First-principles data

ordered ScNbSn0.25Ge0.75 (I4mm)
functional: r2SCAN+rVV10
remark: doubtful: the cell and its end members may not have kept one structure
enthalpy of mixing ΔH_mix from the P4/nmm end members ScNbGe and ScNbSn: 16.95 meV atom⁻¹